Computed values

[r²SCAN+rVV10] a-Al2O3 with 7.2 OH/nm², etch step *Al + *OH + HF(g) + H2O(g) → *Al-F + H2O(g) + H2O(g) (HF turning OH into H2O, with H2O as the proton's relay), 1.11 nm² slab cell (remark: one patch of a glass that a learned potential made; the surface is metastable, as it has a lower form): Bader charge of the reacting Al atom at the transition state = 2.58 e, Bader charge of the reacting F atom at the transition state = -0.80 e
[r²SCAN+rVV10] clean AlN(000-1)-2×2 with Al adatoms, reaction NH3(g) → NH2* + H* (dissociative adsorption; NH2 goes to the Al adatom and H to the N rest atom) at an adatom and the nearest rest atom (bare Al and bare N), 1.00 nm² cell: Bader charge of the reacting Al atom at the transition state = 2.44 e, Bader charge of the reacting H atom at the transition state = 0.48 e